DFT results

single Zr atom adsorbed on monolayer 1T-HfS2
functional: r2SCAN+rVV10
remark: may depend on the cell and k-mesh
distance to the nearest S atom (at its lowest site): 2.43 Å
height above the clean surface's outermost atom (at its lowest site): 1.07 Å
Bader charge (at its lowest site): 1.46 e
magnitude of its Hirshfeld spin moment (at its lowest site): 1.02 μB

bare GaN(10-10), surface Ga atom (bonded to 3 N, and to O of the adsorbate; level with the adsorbate-free surface's top heavy atom) beside intact adsorbed iPrOH, coverage 1.01 per nm²
functional: PBEsol ΔSCF on r2SCAN+rVV10 geometries
remark: its lab check passed, but had no case like this; its calibration, in a metal, may not carry over; at best metastable, as a reacted form is lower
core-level Ga 2p3/2 binding energy (from the vacuum level of the adsorbate-free surface, calibrated to one measured line): 1121.79 eV

anatase O2Ti, Mg–F complex (Mg_Ti–F_O), charge 0, spin 1/2, about C2v symmetry, nucleus: O with 2 Ti at 2.07 Å and 1 Mg at 2.17 Å, with the most spin
functional: PBEsol on HSE06 geometries
remark: this charge is never the stable one
isotropic ¹⁷O hyperfine coupling a: -26.6 MHz
axial ¹⁷O hyperfine coupling b (A∥ = a + 2b): -103 MHz
quadrupole coupling eQVzz/h of ¹⁷O: -11.1 MHz
net spin on the atom (in its Voronoi cell): 0.713 electrons

(101)-oriented alpha-cristobalite SiO2 with 4.9 Q3 Si-OH surface sites per nm², band of the Hf-N stretch of NH2 bonded to Hf (mixed with the motion of the slab's own bonds; one mode per cell) at the reacting site after the step O-HfCl3* + NH3 → O-HfCl2(NH2)* + HCl (earlier: HfCl4 binds at O-H and loses Cl as HCl), 1.6 nm² supercell
functional: r2SCAN+rVV10
remark: the product may have lower forms; less sure, as it couples to atoms that were held
share of the named motion in the band: 43 %